Calculated properties

CuBe2GaSe4 (I-42m) was studied in an independent-particle absorption spectrum (r2SCAN, shifted to HSE06's gap), where its theoretical absorption onset relative to the band gap equals 0.10 eV.
cubic spinel ZnIn2O4 (gap: HSE06, wavelength: 532, thickness: 500) was studied in an independent-particle absorption spectrum (r2SCAN, shifted to HSE06's gap), where its theoretical absorption onset relative to the band gap equals 0.47 eV, its n(532 nm) equals 2.04 and its birefringence at 532 nm equals 0.000.
Within an independent-particle absorption spectrum (r2SCAN, shifted to HSE06's gap), Cu4HfTe4 (I-42m) (gap: HSE06, wavelength: 800, thickness: 500) is found to have a theoretical absorption onset relative to the band gap of 0.25 eV, a n(800 nm) of 3.26 and a birefringence at 800 nm of 0.033.
Within an independent-particle absorption spectrum (r2SCAN, shifted to HSE06's gap), LiInTe2 (I-42d) is found to have a theoretical absorption onset relative to the band gap of 0.06 eV, a birefringence at 589 nm of 0.004 and a n(589 nm) of 2.87.